Within rev-vdW-DF2, In4HfTiSe6 [Pm] is found to have a mean distance from Ti to its 6 nearest neighbours of 2.616 Å and a mean distance from Hf to its 6 nearest neighbours of 2.689 Å. Within r2SCAN, the (100) face of Pd3Au3Cu2 [Immm] (7.8 Å thin film) is found to have a surface energy of 1.56 J/m2. N substituting for O (site 1 of 3) in ScAg3As2O8 [C2/m] (1 in 16) was studied in PBEsol, where its substitution energy equals 4.25 eV. The (001) face of NbRuP [Pnma] (7.1 Å thin film) was studied in HSE06, where its density of states within about 0.2 eV of the Fermi level equals 0.437 states/eV per atom. CuInSn2 [P4/mmm] was studied in r²SCAN+D3(BJ), where its density of states within about 0.4 eV of the Fermi level equals 0.374 states/eV per atom. The (110) face of NH4At [P-43m] (12.3 Å thin film) was studied in SG4, where its electron affinity equals 2.45 eV. Within LDA, the (10-10) surface of Zr3Pt2AuAl3 [P-62m] (17.7 Å film) (remark: doubtful: it includes the strain energy of another functional's geometry) is found to have a surface energy of 2.38 J/m2. HfTi3P2 [I4mm] was studied in PBEsol, where its density of states within about 0.4 eV of the Fermi level equals 0.600 states/eV per atom. The (010) face of Hg2ZnTe3 [Cc] (6.8 Å thin film) was studied in PET-OMAD-S (machine-learned potential), where its surface energy equals 0.24 J/m2. An atomically thin sheet of Pt2STe3 was studied in sX-LDA, where its electron affinity equals 4.62 eV. Within r²SCAN+rVV10+SOC, CuSbSnS4 [Imma] is found to have a density of states within about 0.4 eV of the Fermi level of 0.217 states/eV per atom. Within r2SCAN, a neutral scandium vacancy defect (site 2 of 3) in Sc5IrPt4 [P4/mmm] (supercell size: 40 atoms, reference: pure elements) (remark: doubtful) is found to have a formation energy of 2.83 eV.